Calculated properties

Within r2SCAN+rVV10, the SnS2(10-10) surface (P-3m1, No. 164) (1T polytype, 15.9 Å slab relaxed in a 1×1 surface cell, cleaved between atomic planes 1.06 Å apart, S-terminated on both sides) (remark: may be a surface state) is found to have a depth of the highest filled level below the vacuum level of 7.01 eV.
the Ga2O3(0001) surface (R-3c, No. 167) (corundum lattice, 17.9 Å slab model relaxed with 1×1 periodicity, cleavage through a 0.60 Å gap between atomic layers, outermost layer Ga on each side) was studied in r2SCAN (remark: may be a surface state), where its depth of the highest filled level below the vacuum level equals 7.02 eV.
the SrF2(110) surface (Fm-3m, No. 225) (C1 (fluorite) structure, 16.4 Å slab with a step-terminated cut, 4.09 × 11.58 Å in-plane cell) was studied in r2SCAN (remark: may be a surface state), where its depth of the highest filled level below the vacuum level equals 7.21 eV.